Simulation summary

- Rb2KUSe4 in P2/m, #10: r2SCAN+rVV10 mean Bader basin volume V_Bader of Rb 30.0 Å³, mean Bader basin volume V_Bader of K 20.6 Å³, mean Bader basin volume V_Bader of U 20.5 Å³, mean Bader basin volume V_Bader of Se 40.8 Å³
- BiCuTe2 in Pnma: r2SCAN+rVV10 mean Bader basin volume V_Bader of Bi 29.3 Å³, mean Bader basin volume V_Bader of Cu 16.3 Å³, mean Bader basin volume V_Bader of Te 36.6 Å³
- LaCoAl2 in Cmcm, #63: r²SCAN mean Bader basin volume V_Bader of La 22.8 Å³, mean Bader basin volume V_Bader of Co 25.4 Å³, mean Bader basin volume V_Bader of Al 13.9 Å³
- La2YCo2B2N3 in I4/mmm: r²SCAN mean Bader basin volume V_Bader of La 17.9 Å³, mean Bader basin volume V_Bader of Y 14.1 Å³, mean Bader basin volume V_Bader of Co 11.6 Å³, mean Bader basin volume V_Bader of B 6.6 Å³, mean Bader basin volume V_Bader of N 15.2 Å³
- Mg4AgZn in I422, #97: r²SCAN mean Bader basin volume V_Bader of Mg 11.1 Å³, mean Bader basin volume V_Bader of Ag 40.0 Å³, mean Bader basin volume V_Bader of Zn 34.9 Å³
- V2WRu in P4/mmm, #123: r²SCAN mean Bader basin volume V_Bader of V 9.7 Å³, mean Bader basin volume V_Bader of W 18.1 Å³, mean Bader basin volume V_Bader of Ru 18.1 Å³
- La3Ga5TaO14 in P321, #150: r²SCAN mean Bader basin volume V_Bader of La 19.0 Å³, mean Bader basin volume V_Bader of Ga 8.6 Å³, mean Bader basin volume V_Bader of Ta 9.8 Å³, mean Bader basin volume V_Bader of O 14.1 Å³
- ZrNi4Ru in F-43m, #216: r²SCAN mean Bader basin volume V_Bader of Zr 12.3 Å³, mean Bader basin volume V_Bader of Ni 11.6 Å³, mean Bader basin volume V_Bader of Ru 17.2 Å³
- YNiRh4Ga2 in P4/mmm, #123: r²SCAN mean Bader basin volume V_Bader of Y 12.4 Å³, mean Bader basin volume V_Bader of Ni 10.8 Å³, mean Bader basin volume V_Bader of Rh 17.2 Å³, mean Bader basin volume V_Bader of Ga 12.6 Å³
- VP3O9 in P2_12_12_1, #19: r2SCAN+U mean Bader basin volume V_Bader of V 8.0 Å³, mean Bader basin volume V_Bader of P 2.8 Å³, mean Bader basin volume V_Bader of O 15.8 Å³
- Cs2AuBr5 in I4mm, #107: r2SCAN+rVV10 mean Bader basin volume V_Bader of Cs 38.0 Å³, mean Bader basin volume V_Bader of Au 22.3 Å³, mean Bader basin volume V_Bader of Br 36.3 Å³
- NASICON-type NaTi2(PO4)3: r²SCAN mean Bader basin volume V_Bader of Na 9.3 Å³, mean Bader basin volume V_Bader of Ti 6.7 Å³, mean Bader basin volume V_Bader of P 2.8 Å³, mean Bader basin volume V_Bader of O 16.1 Å³
- Cs3RhCl6 in C2/m: r2SCAN+rVV10 mean Bader basin volume V_Bader of Cs 39.1 Å³, mean Bader basin volume V_Bader of Rh 13.2 Å³, mean Bader basin volume V_Bader of Cl 32.2 Å³
- Mg6NiO8 in Fm-3m: r2SCAN+U mean Bader basin volume V_Bader of Mg 4.5 Å³, mean Bader basin volume V_Bader of Ni 6.6 Å³, mean Bader basin volume V_Bader of O 13.9 Å³
- La2MnGa10 in I4/mmm, #139: r²SCAN mean Bader basin volume V_Bader of La 23.1 Å³, mean Bader basin volume V_Bader of Mn 14.2 Å³, mean Bader basin volume V_Bader of Ga 19.3 Å³
- LaIrZn in Pnma, #62: r²SCAN mean Bader basin volume V_Bader of La 20.7 Å³, mean Bader basin volume V_Bader of Ir 26.1 Å³, mean Bader basin volume V_Bader of Zn 15.3 Å³